PET-OMAD-S (machine-learned potential) run on tetragonal TlAlTe₂ in I4/mcm finished: volume = 30 Å³ per atom